DFT results

When Ga incorporated on the Ni sublattice (GaNi) (next to 4 B, 6 Co, 1 Fe and 4 Ni) in iron cobalt nickel boride FeCo$_4$Ni$_3$B$_4$ [Amm2] (site fraction 1/9) is calculated with HSE (remark: doubtful: the cells may be in different spin or electronic states, so their differences needn't come from the stated change), the N(E) within ~0.4 eV of E$_F$ is 0.207 states/eV per atom, the spin polarization P close to the Fermi level is -9.24 % and the cell spin magnetic moment is 26.72 μ_B.
We ran r²SCAN on a neutral missing Ge atom (VGe) in iron nickel germanide FeNi$_6$Ge [P4/mmm] (32 atoms/cell) and found that its N(E) within ~0.4 eV of E$_F$ is 0.590 states/eV per atom, its spin polarization P close to the Fermi level is -47.44 %, its cell spin magnetic moment is 26.27 μ_B and its largest atomic spin magnetic moment is 3.237 μ_B.
We ran GGA-PBEsol on Ag incorporated on the Bi sublattice (AgBi) in Ni$_2$In$_2$Bi intermetallic [P3m1] (site fraction 1/6) and found that its N(E) within ~0.4 eV of E$_F$ is 0.455 states/eV per atom.
We ran GGA-PBEsol on Ni incorporated on the Pd sublattice (NiPd) in PdGa$_4$Al intermetallic [I4/mcm] (site fraction 1/4) (remark: doubtful) and found that its N(E) within ~0.4 eV of E$_F$ is 0.264 states/eV per atom.
We ran GGA-PBEsol on Se incorporated on the P sublattice ($\mathrm{Se_{P}}$) (next to 3 Ti and 3 V) in TiV$_3$C$_2$P$_2$ [P3m1] (site fraction 1/8) and found that its N(E) within ~0.4 eV of E$_F$ is 0.415 states/eV per atom.
We ran r²SCAN on Se substituting for Te (site 1 of 3) in Sc4SiTe3 [P2/c] (1 in 12) and found that its N(E) within ~0.4 eV of E$_F$ is 0.451 states/eV per atom.
When a neutral Ga antisite on the Au site (GaAu) in SrAu$_2$ZnGa intermetallic [I$\bar{4}$m2] (25 atoms/cell) is calculated with GGA-PBEsol, the N(E) within ~0.4 eV of E$_F$ is 0.453 states/eV per atom.
We ran HSE on Au incorporated on the Zn sublattice (AuZn) in Rh$_2$NiZn$_4$ intermetallic [I4/mmm] (site fraction 1/16) and found that its N(E) within ~0.4 eV of E$_F$ is 0.197 states/eV per atom.